Relaxed structures from a DFT study of P substituting for Cu at the coincidence interface of Al-terminated θ-CuAl2(001) with N-terminated WC-type TaN(0001)

They can include metastable forms and reference structures, such as a clean host or a free molecule. Learned potentials proposed many of the starting structures, and made any amorphous part.

A periodic cell (Al70Cu34N60PTa45), relaxed in r2SCAN with the first 48 atoms held:
210
Lattice="6.0007 6.0007 0 -12.0015 6.0007 0 1.5852 -1.3009 23.6396" pbc="T T T"
Al -7.888 7.92 0.048
Al -6.101 5.564 0.121
Cu -2.649 1.955 0.207
Cu -4.348 3.861 0.344
Cu -5.014 10.534 0.313
Cu 1.982 3.506 0.373
Ta 2.414 3.296 19.545
Ta -8.792 6.501 19.523
Ta 0.441 1.294 19.583
Ta -2.379 2.1 19.61
Ta -5.167 2.895 19.628
Ta -8.007 3.704 19.608
Ta -0.363 4.107 19.622
Ta 4.445 5.267 19.611
Ta -6.003 5.741 19.588
Ta 1.62 6.073 19.624
Ta -3.972 7.672 19.572
Ta -6.811 8.509 19.629
Ta -4.737 10.483 19.587
Ta -3.17 4.881 19.679
Ta -1.151 6.881 19.659
N 3.539 2.09 20.931
N -4.884 4.519 20.934
N -5.588 7.357 20.91
N 1.65 0.088 20.95
N -1.157 0.886 21.026
N -3.944 1.644 20.988
N 0.851 2.896 20.973
N -1.916 3.66 20.967
N 5.71 4.121 21.015
N 2.834 4.846 21.013
N -7.643 5.353 20.952
N 0.045 5.705 20.963
N -2.757 6.54 20.968
N -3.585 9.213 20.992
N -0.752 8.518 21.182
Al 0.135 -0.305 21.998
Al -0.708 2.571 22.012
Al -6.489 4.3 21.966
Al 3.184 6.413 22.008
Al -2.411 8.03 22.04
Al -5.239 8.851 21.987
Al 2.431 3.262 22.124
Cu -4.394 6.072 22.137
Al -8.789 6.513 22.086
Al 0.871 7.958 22.419
Cu -2.256 4.601 22.759
Al 0.235 5.35 22.809
Cu -0.269 2.583 0.209
Cu 0.602 7.689 0.596
Cu 4.342 4.39 0.704
Cu -1.943 4.666 0.653
Cu -8.521 5.173 0.697
Cu -5.363 7.972 0.723
Al -10.368 6.83 1.016
Al 2.308 5.903 1.4
Al -3.239 8.923 1.647
Al -3.886 6.02 1.696
Al -1.056 0.7 1.79
Al -1.262 6.915 2.022
Al 0.191 4.203 2.135
Al -5.913 3.793 2.228
Al -3.06 2.729 2.322
Al -7.155 6.739 2.301
Al -8.894 8.734 2.418
Al -5.969 9.848 2.412
Cu 0.844 1.869 3.08
Cu -8.067 4.606 3.104
Cu -2.07 4.821 3.1
Cu 0.886 7.558 3.115
Cu 3.943 4.837 3.219
Cu -5.056 7.683 3.166
Al -9.187 6.701 4.294
Al -3.053 6.77 4.337
Al -4.12 9.791 4.342
Al -1.124 2.705 4.362
Al -4.21 3.801 4.427
Al 5.96 5.75 4.431
Al 2.94 6.746 4.403
Al -1.131 8.635 4.417
Al -6.054 5.657 4.47
Al -0.05 5.672 4.509
Al 1.836 3.812 4.593
Al -7.228 8.645 4.563
Cu -8.15 4.745 5.516
Cu -2.109 4.735 5.493
Cu -5.09 7.768 5.545
Cu 0.871 1.722 5.634
Cu 0.9 7.687 5.618
Cu 3.938 4.753 5.702
Al -3.046 2.736 6.55
Al -3.004 8.652 6.563
Al -6.097 3.797 6.695
Al -4.135 5.688 6.658
Al -10.16 5.773 6.748
Al -1.156 0.809 6.783
Al -0.095 3.668 6.823
Al -1.181 6.702 6.772
Al -7.157 6.827 6.753
Al -6.126 9.758 6.823
Al 2.868 2.717 6.901
Al 1.947 5.578 6.857
Cu -8.149 4.767 7.917
Cu -5 7.778 7.947
Cu -2.078 4.667 7.964
Al 0.971 7.7 8.159
Cu -4.321 3.968 8.598
Al 0.519 1.497 8.9
Al 4.185 5.135 8.875
Al -2.302 2.214 8.994
Al -8.796 6.844 9.043
Al -4.913 10.561 9.033
Al -6.068 5.773 9.087
Al -3.311 6.394 9.103
P -3.041 8.937 9.102
Cu -6.664 3.199 9.191
Cu -6.894 8.675 9.229
Cu 2.399 3.269 9.292
Cu -0.208 3.916 9.323
Cu 1.798 5.819 9.327
Cu -0.846 6.507 9.313
Al 3.994 3.694 11.239
Al -9.238 4.954 11.224
Al 5.978 5.745 11.185
Al -7.17 6.914 11.239
Al 0.509 7.249 11.238
Al -2.24 7.966 11.193
Al -5.24 8.954 11.228
Al 2 1.73 11.276
Al -0.831 2.551 11.293
Al -6.303 4.121 11.337
Al 1.238 4.475 11.272
Al -1.519 5.208 11.27
Al 3.166 6.552 11.263
Al -4.401 6.045 11.368
N -3.568 9.282 12.242
N 1.601 0.11 12.337
N -1.185 0.901 12.312
N 5.609 4.122 12.334
N -7.603 5.292 12.306
N -5.573 7.325 12.319
N -8.372 8.088 12.344
N -0.761 8.476 12.338
N 0.832 2.882 12.371
N -1.916 3.714 12.404
N -4.829 4.551 12.417
N 2.844 4.879 12.361
N 0.043 5.679 12.39
N -2.751 6.482 12.362
N 2.005 7.634 12.389
Ta 0.414 1.296 13.809
Ta -2.398 2.113 13.773
Ta -5.159 2.894 13.776
Ta 2.431 3.29 13.819
Ta -0.367 4.093 13.834
Ta -3.175 4.878 13.786
Ta 4.422 5.303 13.806
Ta -5.99 5.707 13.818
Ta 1.628 6.087 13.826
Ta -8.783 6.492 13.797
Ta -1.169 6.891 13.825
Ta -3.969 7.702 13.791
Ta -6.774 8.503 13.801
Ta -1.982 9.69 13.783
Ta -4.783 10.502 13.787
N 1.617 0.093 15.229
N -1.187 0.903 15.24
N -3.981 1.701 15.241
N 3.627 2.095 15.233
N 0.822 2.891 15.25
N -1.984 3.7 15.246
N 5.624 4.1 15.233
N -4.779 4.498 15.237
N 2.83 4.898 15.249
N -7.586 5.289 15.232
N -2.778 6.492 15.246
N -5.574 7.306 15.236
N -0.774 8.5 15.241
N -3.577 9.297 15.223
N 0.019 5.703 15.269
Ta 0.419 1.292 16.692
Ta -2.378 2.096 16.703
Ta -5.176 2.895 16.709
Ta 2.426 3.296 16.69
Ta -7.97 3.687 16.694
Ta -0.379 4.096 16.716
Ta -3.176 4.893 16.718
Ta 4.428 5.297 16.701
Ta -5.973 5.693 16.697
Ta 1.626 6.099 16.715
Ta -8.776 6.49 16.676
Ta -1.173 6.895 16.723
Ta -3.97 7.688 16.693
Ta -6.772 8.496 16.696
Ta -4.774 10.49 16.688
N 1.613 0.094 18.102
N -1.179 0.893 18.125
N -3.98 1.702 18.146
N 3.622 2.101 18.099
N 0.818 2.892 18.114
N 5.628 4.096 18.128
N 2.834 4.901 18.126
N -7.581 5.294 18.111
N -5.59 7.309 18.112
N -0.774 8.501 18.147
N -3.571 9.291 18.115
N -1.984 3.699 18.152
N -4.779 4.498 18.151
N 0.023 5.702 18.15
N -2.767 6.479 18.151

A periodic cell (Al70Cu34N60PTa45), relaxed in r2SCAN with the first 48 atoms held:
210
Lattice="6.0007 6.0007 0 -12.0015 6.0007 0 1.5852 -1.3009 23.6396" pbc="T T T"
Al -7.888 7.92 0.048
Al -6.101 5.564 0.121
Cu -2.649 1.955 0.207
Cu -4.348 3.861 0.344
Cu -5.014 10.534 0.313
Cu 1.982 3.506 0.373
Ta 2.414 3.296 19.545
Ta -8.792 6.501 19.523
Ta 0.441 1.294 19.583
Ta -2.379 2.1 19.61
Ta -5.167 2.895 19.628
Ta -8.007 3.704 19.608
Ta -0.363 4.107 19.622
Ta 4.445 5.267 19.611
Ta -6.003 5.741 19.588
Ta 1.62 6.073 19.624
Ta -3.972 7.672 19.572
Ta -6.811 8.509 19.629
Ta -4.737 10.483 19.587
Ta -3.17 4.881 19.679
Ta -1.151 6.881 19.659
N 3.539 2.09 20.931
N -4.884 4.519 20.934
N -5.588 7.357 20.91
N 1.65 0.088 20.95
N -1.157 0.886 21.026
N -3.944 1.644 20.988
N 0.851 2.896 20.973
N -1.916 3.66 20.967
N 5.71 4.121 21.015
N 2.834 4.846 21.013
N -7.643 5.353 20.952
N 0.045 5.705 20.963
N -2.757 6.54 20.968
N -3.585 9.213 20.992
N -0.752 8.518 21.182
Al 0.135 -0.305 21.998
Al -0.708 2.571 22.012
Al -6.489 4.3 21.966
Al 3.184 6.413 22.008
Al -2.411 8.03 22.04
Al -5.239 8.851 21.987
Al 2.431 3.262 22.124
Cu -4.394 6.072 22.137
Al -8.789 6.513 22.086
Al 0.871 7.958 22.419
Cu -2.256 4.601 22.759
Al 0.235 5.35 22.809
Cu -0.273 2.603 0.229
Cu 0.577 7.704 0.603
Cu 4.332 4.413 0.7
Cu -1.971 4.696 0.663
Cu -8.523 5.184 0.71
Cu -5.381 7.998 0.727
Al -10.375 6.835 1.026
Al 2.287 5.929 1.411
Al -3.92 6.048 1.716
Al -3.264 8.949 1.669
Al -1.08 0.738 1.805
Al -1.295 6.96 2.048
Al 0.149 4.277 2.123
Al -5.969 3.808 2.223
Al -3.089 2.76 2.319
Al -7.164 6.754 2.299
Al -8.892 8.768 2.417
Al -5.976 9.909 2.424
Cu 0.821 1.941 3.049
Cu -8.106 4.642 3.133
Cu -2.123 4.87 3.127
Cu 0.851 7.614 3.142
Cu 3.92 4.88 3.227
Cu -5.086 7.736 3.169
Al -1.151 2.775 4.34
Al -9.221 6.733 4.262
Al -4.25 3.843 4.436
Al 5.936 5.806 4.416
Al -3.102 6.845 4.378
Al 2.9 6.806 4.412
Al -4.147 9.814 4.406
Al -6.099 5.701 4.481
Al -0.103 5.745 4.535
Al -1.185 8.69 4.463
Al 1.807 3.905 4.581
Al -7.269 8.682 4.56
Cu -8.191 4.807 5.548
Cu -2.176 4.806 5.528
Cu 0.866 1.795 5.592
Cu -5.136 7.817 5.554
Cu 3.893 4.817 5.708
Cu 0.858 7.778 5.672
Al -3.008 2.725 6.516
Al -6.216 3.841 6.748
Al -4.242 5.707 6.654
Al -10.186 5.834 6.715
Al -1.096 0.823 6.771
Al -0.106 3.736 6.786
Al -7.171 6.835 6.808
Al -1.178 6.825 6.804
Al -3.145 8.788 6.813
Al -6.161 9.764 6.801
Al 2.845 2.802 6.902
Al 1.864 5.699 6.872
Cu -2.076 4.734 7.924
Cu -8.255 4.811 8
Cu -5.114 7.703 8.01
Al 1.041 7.991 8.271
Al 4.125 5.13 8.794
Al 0.526 1.565 8.896
Al -3.068 6.737 8.931
Al -2.272 2.167 8.988
Al -5.859 5.426 9.008
Al -8.807 6.918 9.023
Al -5.062 10.751 8.958
Cu -7.008 8.75 9.143
Cu -0.978 9.075 9.173
Cu 2.369 3.316 9.297
Cu -0.165 3.976 9.291
Cu 1.84 5.965 9.342
Cu -0.683 6.529 9.303
Cu -3.45 9.064 9.372
P -3.541 4.376 9.629
Al 4.005 3.677 11.231
Al -9.173 4.883 11.172
Al -1.598 5.165 11.219
Al 5.984 5.759 11.219
Al -7.138 6.891 11.166
Al -2.259 8.01 11.225
Al -5.184 8.903 11.183
Al 2.021 1.722 11.278
Al -0.815 2.563 11.292
Al -6.313 4.084 11.318
Al 1.233 4.494 11.266
Al -4.363 5.985 11.319
Al 3.17 6.558 11.292
Al 0.51 7.223 11.294
N -1.177 0.899 12.31
N -7.589 5.282 12.277
N -10.372 6.085 12.294
N -2.756 6.469 12.318
N -5.552 7.301 12.264
N -8.357 8.079 12.328
N -0.745 8.457 12.34
N -3.563 9.287 12.346
N -6.367 10.101 12.285
N 0.841 2.878 12.363
N -1.896 3.696 12.436
N -4.84 4.535 12.434
N 2.853 4.873 12.355
N 0.04 5.663 12.394
N 2.014 7.631 12.411
Ta 0.426 1.287 13.804
Ta -2.387 2.106 13.784
Ta -5.153 2.887 13.786
Ta 2.44 3.283 13.811
Ta -0.358 4.086 13.839
Ta -3.171 4.867 13.783
Ta 4.433 5.292 13.799
Ta -5.985 5.699 13.803
Ta 1.636 6.077 13.834
Ta -8.771 6.484 13.777
Ta -1.166 6.875 13.818
Ta -3.966 7.691 13.787
Ta -6.766 8.493 13.78
Ta -1.974 9.682 13.794
Ta -4.769 10.489 13.778
N 1.627 0.085 15.22
N -1.177 0.893 15.238
N -3.975 1.694 15.249
N 3.635 2.088 15.22
N 0.831 2.883 15.247
N 5.632 4.091 15.224
N -4.777 4.493 15.239
N 2.839 4.889 15.247
N -7.581 5.285 15.229
N -2.775 6.485 15.242
N -5.571 7.299 15.229
N -0.77 8.49 15.243
N -3.572 9.29 15.225
N -1.976 3.692 15.251
N 0.024 5.697 15.27
Ta 0.425 1.286 16.689
Ta -2.373 2.091 16.706
Ta -5.173 2.891 16.711
Ta 2.432 3.29 16.687
Ta -7.966 3.683 16.695
Ta -0.374 4.091 16.717
Ta -3.173 4.888 16.718
Ta 4.434 5.291 16.698
Ta -5.971 5.69 16.693
Ta 1.63 6.093 16.717
Ta -8.771 6.486 16.669
Ta -1.17 6.89 16.721
Ta -3.968 7.683 16.691
Ta -6.768 8.492 16.688
Ta -4.77 10.486 16.684
N 1.617 0.092 18.1
N -1.175 0.889 18.124
N -3.977 1.699 18.147
N 3.626 2.098 18.097
N 0.822 2.888 18.113
N 5.63 4.092 18.126
N 2.837 4.897 18.125
N -7.58 5.293 18.11
N -5.589 7.307 18.111
N -0.773 8.498 18.148
N -3.57 9.289 18.114
N -1.982 3.696 18.153
N -4.777 4.496 18.151
N 0.025 5.7 18.151
N -2.766 6.477 18.151

A periodic cell (Al70Cu34N60PTa45), relaxed in r2SCAN with the first 48 atoms held:
210
Lattice="6.0007 6.0007 0 -12.0015 6.0007 0 1.5852 -1.3009 23.6396" pbc="T T T"
Al -7.888 7.92 0.048
Al -6.101 5.564 0.121
Cu -2.649 1.955 0.207
Cu -4.348 3.861 0.344
Cu -5.014 10.534 0.313
Cu 1.982 3.506 0.373
Ta 2.414 3.296 19.545
Ta -8.792 6.501 19.523
Ta 0.441 1.294 19.583
Ta -2.379 2.1 19.61
Ta -5.167 2.895 19.628
Ta -8.007 3.704 19.608
Ta -0.363 4.107 19.622
Ta 4.445 5.267 19.611
Ta -6.003 5.741 19.588
Ta 1.62 6.073 19.624
Ta -3.972 7.672 19.572
Ta -6.811 8.509 19.629
Ta -4.737 10.483 19.587
Ta -3.17 4.881 19.679
Ta -1.151 6.881 19.659
N 3.539 2.09 20.931
N -4.884 4.519 20.934
N -5.588 7.357 20.91
N 1.65 0.088 20.95
N -1.157 0.886 21.026
N -3.944 1.644 20.988
N 0.851 2.896 20.973
N -1.916 3.66 20.967
N 5.71 4.121 21.015
N 2.834 4.846 21.013
N -7.643 5.353 20.952
N 0.045 5.705 20.963
N -2.757 6.54 20.968
N -3.585 9.213 20.992
N -0.752 8.518 21.182
Al 0.135 -0.305 21.998
Al -0.708 2.571 22.012
Al -6.489 4.3 21.966
Al 3.184 6.413 22.008
Al -2.411 8.03 22.04
Al -5.239 8.851 21.987
Al 2.431 3.262 22.124
Cu -4.394 6.072 22.137
Al -8.789 6.513 22.086
Al 0.871 7.958 22.419
Cu -2.256 4.601 22.759
Al 0.235 5.35 22.809
Cu -0.268 2.588 0.215
Cu 0.591 7.697 0.604
Cu 4.335 4.409 0.703
Cu -1.958 4.688 0.663
Cu -8.52 5.177 0.705
Cu -5.389 7.986 0.74
Al -10.373 6.83 1.038
Al 2.295 5.914 1.453
Al -3.905 6.047 1.703
Al -3.268 8.948 1.67
Al -1.077 0.725 1.834
Al -1.286 6.944 2.035
Al 0.159 4.222 2.138
Al -5.962 3.811 2.227
Al -3.09 2.755 2.32
Al -7.17 6.75 2.307
Al -8.91 8.754 2.415
Al -5.97 9.899 2.427
Cu 0.825 1.896 3.092
Cu -8.104 4.637 3.135
Cu -2.112 4.855 3.118
Cu 0.854 7.604 3.129
Cu 3.927 4.845 3.244
Cu -5.079 7.709 3.183
Al -9.227 6.737 4.284
Al -1.157 2.732 4.357
Al -4.247 3.824 4.428
Al -3.086 6.822 4.396
Al 2.912 6.776 4.382
Al -4.141 9.805 4.395
Al -6.091 5.674 4.496
Al -0.085 5.706 4.516
Al 5.93 5.778 4.466
Al -7.259 8.665 4.543
Al -1.177 8.682 4.46
Al 1.807 3.842 4.583
Cu -8.189 4.816 5.548
Cu -2.159 4.779 5.511
Cu 0.847 7.736 5.637
Cu -5.143 7.786 5.559
Cu 0.842 1.774 5.678
Cu 3.882 4.769 5.747
Al -3.094 2.779 6.573
Al -4.198 5.692 6.676
Al -3.116 8.768 6.724
Al -1.225 0.864 6.758
Al -0.165 3.74 6.761
Al -6.183 3.808 6.756
Al 1.873 5.684 6.775
Al -10.168 5.834 6.765
Al -7.181 6.849 6.828
Al -1.237 6.765 6.802
Al -6.175 9.757 6.82
Al 2.874 2.714 6.91
Cu -8.215 4.737 7.989
Cu -2.083 4.677 7.986
Cu -5.029 7.768 7.972
Al 0.957 7.718 8.19
Cu -4.338 3.988 8.644
Al 0.434 1.345 8.934
Al 4.314 5.208 8.92
Al -2.318 2.226 9.011
Al -8.809 6.811 9.042
Al -4.869 10.516 8.962
Al -6.106 5.721 9.093
Al -3.335 6.402 9.113
Cu -6.69 3.168 9.22
Cu -6.885 8.659 9.222
P 2.241 3.436 9.301
Cu -0.179 3.901 9.3
Cu 1.812 5.814 9.304
Cu -0.885 6.545 9.313
Cu -3.157 8.853 9.262
Al 4.067 3.697 11.231
Al -9.164 4.847 11.175
Al 5.996 5.723 11.199
Al 3.179 6.557 11.248
Al -7.17 6.919 11.218
Al 0.519 7.262 11.23
Al -2.216 7.955 11.218
Al -5.141 8.89 11.182
Al 1.996 1.658 11.259
Al -0.834 2.542 11.279
Al -6.301 4.1 11.341
Al 1.188 4.527 11.32
Al -1.54 5.197 11.251
Al -4.387 6.014 11.37
N -1.175 0.891 12.307
N 0.85 2.872 12.323
N 2.851 4.862 12.317
N -7.596 5.284 12.294
N -10.379 6.072 12.313
N -5.561 7.315 12.297
N -8.381 8.096 12.297
N -3.566 9.285 12.336
N -6.355 10.1 12.312
N -1.912 3.707 12.401
N -4.825 4.535 12.424
N 0.037 5.683 12.394
N -2.747 6.472 12.364
N 2.013 7.625 12.39
N -0.744 8.465 12.355
Ta 0.422 1.288 13.795
Ta -2.39 2.106 13.771
Ta -5.151 2.886 13.783
Ta 2.437 3.283 13.798
Ta -0.363 4.086 13.829
Ta -3.168 4.87 13.789
Ta 4.429 5.295 13.792
Ta -5.985 5.701 13.811
Ta 1.636 6.081 13.824
Ta -8.778 6.486 13.779
Ta -1.162 6.882 13.83
Ta -3.964 7.695 13.799
Ta -6.768 8.498 13.783
Ta -1.975 9.684 13.796
Ta -4.772 10.491 13.785
N 1.624 0.089 15.22
N -1.18 0.895 15.23
N -3.973 1.694 15.241
N 3.63 2.092 15.218
N 0.83 2.885 15.238
N -1.977 3.692 15.244
N 5.629 4.093 15.225
N -4.776 4.494 15.238
N 2.836 4.889 15.238
N -7.582 5.287 15.23
N -2.773 6.486 15.249
N -5.572 7.302 15.232
N -0.768 8.493 15.246
N -3.572 9.292 15.23
N 0.025 5.696 15.268
Ta 0.424 1.288 16.685
Ta -2.373 2.091 16.702
Ta -5.172 2.891 16.711
Ta 2.43 3.291 16.682
Ta -7.967 3.684 16.697
Ta -0.374 4.091 16.714
Ta -3.173 4.889 16.719
Ta 4.433 5.292 16.695
Ta -5.971 5.691 16.696
Ta 1.631 6.093 16.713
Ta -8.773 6.488 16.669
Ta -1.169 6.891 16.724
Ta -3.968 7.684 16.695
Ta -6.77 8.493 16.689
Ta -4.771 10.487 16.686
N 1.616 0.093 18.099
N -1.175 0.89 18.122
N -3.977 1.699 18.144
N 3.624 2.099 18.095
N 0.822 2.888 18.11
N 5.628 4.093 18.126
N 2.837 4.897 18.122
N -7.58 5.293 18.11
N 0.026 5.699 18.149
N -5.59 7.308 18.111
N -0.772 8.499 18.148
N -3.571 9.29 18.116
N -1.981 3.696 18.151
N -4.777 4.496 18.151
N -2.765 6.477 18.152

A slab (Al70Cu34N60PTa45), relaxed in r2SCAN with the first 48 atoms held:
210
Lattice="6.0007 6.0007 0 -12.0015 6.0007 0 0 0 35.67" pbc="T T F"
Ta 0.441 1.294 13.439
Ta 2.414 3.296 13.401
Ta -6.003 5.741 13.444
Ta -8.792 6.501 13.379
Ta -3.972 7.672 13.428
Ta -4.737 10.483 13.443
Ta -2.379 2.1 13.466
Ta -5.167 2.895 13.484
Ta -0.363 4.107 13.478
Ta -3.17 4.881 13.535
Ta 4.445 5.267 13.467
Ta 1.62 6.073 13.479
Ta -1.151 6.881 13.515
Ta -6.811 8.509 13.485
Ta -2.006 9.705 13.464
N 0.851 2.896 14.829
N -1.916 3.66 14.823
N -4.884 4.519 14.79
N -7.643 5.353 14.808
N 0.045 5.705 14.819
N -10.351 6.089 14.806
N -2.757 6.54 14.824
N -5.588 7.357 14.766
N 2.057 7.645 14.844
N -8.462 8.091 14.787
N -3.585 9.213 14.848
N -1.157 0.886 14.882
N 2.834 4.846 14.869
N -6.291 10.122 14.871
N -0.752 8.518 15.038
Al -6.489 4.3 15.822
Al -5.239 8.851 15.843
Al -0.708 2.571 15.868
Al 3.184 6.413 15.864
Al -8.789 6.513 15.942
Al -2.411 8.03 15.896
Al -5.866 11.696 15.854
Al 2.431 3.262 15.98
Cu -4.394 6.072 15.993
Al 0.871 7.958 16.275
Cu -2.256 4.601 16.615
Al 0.235 5.35 16.665
Al -6.303 6.619 17.544
Al -4.516 4.263 17.617
Cu -1.063 0.654 17.703
Cu -2.762 2.56 17.84
Cu -3.429 9.233 17.809
Cu -8.434 8.206 17.868
N -1.25 0.968 6.515
N 0.751 2.969 6.51
N -2.046 3.766 6.535
N -4.841 4.563 6.535
N 2.753 4.971 6.513
N -7.643 5.363 6.508
N -0.045 5.766 6.534
N -10.449 6.167 6.498
N -2.842 6.563 6.536
N -5.645 7.365 6.512
N 1.955 7.767 6.533
N -8.447 8.169 6.498
N -0.841 8.562 6.533
N -3.644 9.365 6.512
N -6.45 10.17 6.506
Ta 0.403 1.316 7.564
Ta -2.394 2.114 7.592
Ta -5.192 2.912 7.6
Ta 2.405 3.318 7.561
Ta -0.393 4.114 7.589
Ta -3.191 4.912 7.605
Ta 4.405 5.317 7.573
Ta -5.994 5.714 7.578
Ta 1.607 6.115 7.591
Ta -8.796 6.516 7.553
Ta -1.191 6.912 7.603
Ta -3.994 7.715 7.579
Ta -6.795 8.516 7.566
Ta -1.992 9.714 7.578
Ta -4.796 10.516 7.564
N -1.177 0.893 9.141
N 0.822 2.896 9.135
N 2.827 4.899 9.139
N -7.568 5.285 9.136
N -10.377 6.09 9.124
N -5.571 7.291 9.14
N -8.372 8.095 9.124
N -3.567 9.287 9.14
N -6.373 10.092 9.133
N -1.975 3.694 9.162
N -4.768 4.488 9.163
N 0.027 5.695 9.161
N -2.766 6.486 9.165
N 2.026 7.694 9.161
N -0.768 8.487 9.162
Ta 0.423 1.292 10.541
Ta 2.426 3.294 10.534
Ta -8.775 6.49 10.524
Ta -6.774 8.494 10.546
Ta -4.773 10.489 10.542
Ta -2.374 2.093 10.57
Ta -5.172 2.892 10.581
Ta -0.375 4.093 10.568
Ta -3.172 4.889 10.588
Ta 4.429 5.293 10.554
Ta -5.972 5.692 10.555
Ta 1.628 6.094 10.569
Ta -1.17 6.891 10.585
Ta -3.97 7.686 10.554
Ta -1.968 9.688 10.557
N -1.175 0.89 11.993
N 0.82 2.891 11.977
N -1.981 3.698 12.025
N -4.779 4.498 12.026
N 2.835 4.899 11.992
N -7.58 5.293 11.98
N 0.025 5.701 12.018
N -10.387 6.095 11.968
N -2.764 6.479 12.026
N -5.591 7.309 11.982
N 2.022 7.7 12.018
N -8.379 8.103 11.964
N -0.774 8.499 12.023
N -3.571 9.291 11.986
N -6.373 10.095 11.997
Cu -10.691 7.286 17.705
Cu 2.168 6.39 18.089
Cu -0.37 3.376 18.174
Cu -6.95 3.896 18.2
Cu -3.782 6.675 18.225
Cu -6.073 9.117 18.198
Al -8.819 5.536 18.522
Al 3.869 4.601 18.91
Al -2.312 4.723 19.207
Al -1.668 7.639 19.156
Al -5.513 11.45 19.374
Al 0.304 5.629 19.53
Al 1.753 2.889 19.65
Al -4.366 2.492 19.717
Al -1.494 1.473 19.809
Al -5.582 5.45 19.799
Al -7.34 7.447 19.91
Al -4.374 8.573 19.909
Cu -6.505 3.324 20.619
Cu -0.505 3.547 20.646
Cu 2.448 6.291 20.599
Cu -9.578 6.574 20.621
Cu -3.478 6.384 20.667
Cu -6.482 9.528 20.741
Al -7.604 5.405 21.798
Al 4.489 5.474 21.832
Al 0.425 1.427 21.865
Al -2.636 2.514 21.942
Al -1.489 5.493 21.895
Al 0.422 7.362 21.934
Al -2.537 8.457 21.875
Al -4.456 10.447 21.922
Al -4.483 4.338 21.957
Al 1.494 4.424 22.013
Al -5.634 7.35 22.013
Al -8.607 8.532 22.085
Cu -6.559 3.425 23.048
Cu -0.56 3.462 23.054
Cu -3.53 6.417 23.054
Cu 2.422 6.449 23.112
Cu -9.578 6.419 23.207
Cu -6.513 9.456 23.254
Al -5.764 11.634 24.07
Al -1.669 1.539 24.169
Al -8.589 4.349 24.177
Al -2.606 4.35 24.24
Al 3.428 4.494 24.231
Al -5.587 5.438 24.219
Al -1.51 7.354 24.211
Al -4.493 8.413 24.238
Al 1.509 2.523 24.265
Al 0.423 5.459 24.336
Al -7.515 7.353 24.314
Al -4.574 2.396 24.381
Cu -6.623 3.371 25.497
Cu -0.489 3.366 25.497
Cu -3.514 6.429 25.483
Al -9.863 6.214 25.888
Al -6.419 9.63 25.925
Al 2.536 6.488 26.094
Cu -5.691 7.176 26.276
Cu 0.017 7.154 26.265
Al -2.868 8.713 26.315
Al -0.586 0.867 26.417
Cu -2.655 2.77 26.477
Al -4.6 4.373 26.535
Al -7.385 5.399 26.522
Cu 3.24 4.215 26.65
Al -1.702 5.273 26.636
Cu -8.113 7.826 26.696
Cu 1.44 2.419 26.779
Cu 0.85 4.928 26.854
Al -4.538 10.431 27.914
Al -3.727 6.628 28.025
Al -0.574 8.871 28.118
Al -0.465 3.344 28.161
Al 4.904 4.909 28.407
Al -6.36 8.193 28.5
Al -2.253 1.473 28.701
Al -0.336 6.229 28.735
P -2.979 8.787 28.691
Al 0.735 0.943 28.751
Al -3.166 4.069 28.808
Al -8.553 6.275 28.774
Al -9.087 8.868 28.836
Al -5.907 5.393 28.87
Al 2.194 5.352 28.916
